Simulation summary

According to r2SCAN with the gap of HSE06, with independent particles, Cu2CdGeSeS3 [Cm, monoclinic] has a highest principal refractive index at 1550 nm of 2.90.
According to r2SCAN+rVV10 with the gap of HSE06, with independent particles, the magnesium indium aluminum sulfide MgInAlS4 [I-4, tetragonal] has a highest principal refractive index at 1550 nm of 2.16.
At the r2SCAN with the gap of HSE06, with independent particles level, CuGaSiSe4 [I-4, tetragonal] shows a highest principal refractive index at 1550 nm of 2.68.
At the r2SCAN+rVV10 with the gap of HSE06, with independent particles level, AgBSe2 [Cc, monoclinic] shows a highest principal refractive index at 1550 nm of 2.88.